First-principles data

crystal	symmetry	system	theory	remark	result
MgSnP₂ (magnesium tin phosphide)	I-42d, No. 122	(101) surface, terminated by half a layer of P, with Mg, P and Sn beneath, from the bulk band edges	HSE06	-	conduction band minimum below the vacuum level 3.13 eV
ordered AgIn₀.₅Ga₀.₅O₂	P-3m1, No. 164	Ag vacancy defect	r²SCAN with HSE06 band edges	-	acceptor ionization energy (0/-1) 0.11 eV; (0/-1) charge transition level below the CBM 1.64 eV
Ga₅As₃S₃	Pmm2, No. 25	O-for-As substitution, 1c site (0.5, 0, 0.26)	r²SCAN with HSE06 band edges	-	ZPL energy for electron capture by the 0 charge state 0.93 eV; lattice relaxation energy for electron capture by the 0 charge state 0.70 eV; average phonon energy for electron capture in charge state 0 14 meV; Huang–Rhys factor S (lower bound, electron capture, q = 0) 50.6; classical energy barrier to non-radiative electron capture by the defect in charge state 0 0.02 eV
Ba4Ga2O7	P21/c	Ga vacancy, site 4e at 0.07 0.07 0.2	HSE06	further charges may be stable	(-1/-3) charge transition level above the VBM 2.42 eV; (-1/-3) charge transition level below the CBM 2.62 eV
Heusler Co2MnGa	Fm-3m	dilute Cu solute	r²SCAN	it replaces Co; with a chemical potential of -0.13 eV for the replaced atom	solution energy referenced to the solute's elemental chemical potential -0.27 eV
Ag3MgF6	P21/c	(001) surface, ending in Ag over F, from the bulk band edges	r²SCAN	-	conduction band minimum below the vacuum level 6.02 eV
zinc-blende GaAs	F-43m	In on Ga's site next to Mg on Ga's site	HSE06	shallow levels aren't counted	charge state with the lowest formation energy at every EF in the gap -1 e
hexagonal La2O3	P-3m1	Y on La's site next to Y on La's site	HSE06	a level of Y_La(-1) may be missing	association energy for Fermi level at the conduction band minimum (positive if bound) -0.21 eV
α-quartz SiO₂	P3₂21, No. 154	pair made of an Al-for-Si substitution and Na at an interstitial site	HSE06	shallow levels aren't counted	most positive stable net charge 1 e
In₂GeSe	I-42d, No. 122	(101) surface, terminated by half a layer of In, with Se beneath, from the bulk band edges	HSE06	-	conduction band minimum below the vacuum level 4.59 eV
YScO3	Pnma	N on O's site, site 8d at 0.19 0.57 0.69	HSE06	further charges may be stable	acceptor ionization energy (0/-1) 2.10 eV; (0/-1) charge transition level below the CBM 4.23 eV
ordered MoSe₀.₅S₁.₅	P3m1, No. 156	neutral Mo vacancy defect, 1b site (1/3, 2/3, 0.49), Mo-rich conditions	r²SCAN+rVV10	-	E_f 6.68 eV
BeCN₂	I-4m2, No. 119	O-for-N substitution	r²SCAN with HSE06 band edges	-	(+1/-1) charge transition level above the VBM 2.21 eV; (+1/-1) charge transition level below the CBM 2.79 eV; (-1/-2) charge transition level above the VBM 4.46 eV; (-1/-2) charge transition level below the CBM 0.55 eV; (-2/-3) charge transition level above the VBM 4.95 eV; (-2/-3) charge transition level below the CBM 0.05 eV
ordered MgSe₀.₅S₀.₅	P3m1, No. 156	Mg self-interstitial, Δμ at the growth limit of lowest defect ΔHf	r²SCAN with HSE06 band edges	further charges may be stable	ΔEf(q = +2) with the Fermi energy at the VBM -3.58 eV
intermetallic NbMn₂	P6₃/mmc, No. 194	(0001) surface, terminated by half a layer of Mn, with Nb beneath	r²SCAN	-	surface formation energy 2.68 J m-2
monoclinic BaBiO₃	C2/m, No. 12	(20-1) surface, terminated by half a layer of Bi, with O beneath, from the bulk band edges	r²SCAN	-	ionization energy 3.34 eV
CaCu₂F₈ (calcium copper fluoride)	I422, No. 97	(112) surface, F-terminated, with 2 F beneath	r²SCAN	-	surface relaxation Δz of the outer F atoms (relative to the slab center, outward positive) -0.03 Å
Ag2Cu2TeO6	C2/m	(001) surface, ending in half a plane of Ag over 2 O, from the bulk band edges	r²SCAN	-	ionization energy 3.95 eV
Pb₃P₂S₈	P2₁3, No. 198	(110) surface, S-terminated, with half a layer of Pb₂S₄, S, P, S, Pb, Pb and S beneath	r²SCAN+rVV10	-	theoretical surface band gap 2.26 eV
Ba₄InO (barium indium oxide)	Cmcm, No. 63	-	r²SCAN+rVV10	-	M_tot (monolayer) 1.01 μB per formula unit; monolayer thickness between outermost atomic centers 7.66 Å; bulk interlayer spacing 10.11 Å; closest interlayer contact distance 3.89 Å
Sn₅Se₆ (tin selenide)	C2/m, No. 12	(131) surface, Sn₅Se₆-terminated, with Sn₅Se₆ beneath	r²SCAN+rVV10	-	surface formation energy 0.33 J m-2
beta-Ga₂O₃	-	pair made of a Be-for-Ga substitution and a Mg-for-Ga substitution	HSE06	-	total magnetization for charge state q = 0 0 μ_B; total magnetization for charge state q = -1 1 μ_B; total magnetization for charge state q = -2 0 μ_B
Cu₂ZnSnSe₃S	P1, No. 1	(1-10) surface, CuSe-terminated, with ZnSe beneath, from the bulk band edges	r²SCAN	-	conduction band minimum below the vacuum level 5.32 eV
CrMoO₄ (chromium molybdenum oxide)	Cmm2, No. 35	-	r²SCAN	-	distance between the nearest chromium and oxygen atoms 1.90 Å; distance between the nearest molybdenum and oxygen atoms 1.90 Å
Rb₂YScTe₄ (rubidium yttrium scandium telluride)	P2/m, No. 10	Y vacancy defect, Δμ at the growth limit of lowest defect ΔHf	r²SCAN+rVV10 with HSE06 band edges	further charges may be stable	defect formation energy E^f for a mid-gap Fermi level 1.87 eV
Bi₄MgO₈ (bismuth magnesium oxide)	P-1, No. 2	(10-1) surface, Bi-terminated, with O beneath, from the bulk band edges	HSE06	-	ionization energy 4.82 eV
(Bi₀.₃₆₆₅As₀.₆₃₃₅)₂Te₃	R-3m, No. 166	randomly mixed alloy	r²SCAN+rVV10	-	average volume per atom 31.5 Å³/atom
Pb₂Ti₃O₈ (lead titanium oxide)	C2/m, No. 12	Cr-for-Ti substitution, 4h site at (0, 0.26, 0.5)	HSE06	-	(+1/0) charge transition level above the VBM 0.02 eV; donor ionization energy (+1/0) 2.79 eV; acceptor ionization energy (0/-1) 0.51 eV; (0/-1) charge transition level below the CBM 2.31 eV
MnFe3Co4	Im-3m	Fe and Mn on each other's sites, charge: 0	r²SCAN	-	E_f (close antisite pair) 0.00 eV
Ba3Au2In4	C2/m	(001) surface, ending in Ba over In	r²SCAN	-	surface formation energy 0.58 J m-2
Mg₂VN₃ (magnesium vanadium nitride)	Cmc2₁, No. 36	S-for-N substitution, 8b site (0.15, 0.18, 0.58)	r²SCAN with HSE06 band edges	further charges may be stable	(+1/0) charge transition level above the VBM 2.27 eV; donor ionization energy (+1/0) 0.79 eV
anatase TiO₂	-	pair made of a N-for-O substitution and a N-for-O substitution	HSE06	N_O–N_O(+6) may not be converged; a level of N_O–N_O may be missing	association energy for (N(O)–N(O))⁺⁶ formed from N(O)⁺² + N(O)⁺⁴ (positive if bound) 2.73 eV